Calculated properties

formula; space group; functional; theoretical Eg^dir [eV]
Mo₂W₂SSe₇; P3m1; PBE+D3(BJ); 1.240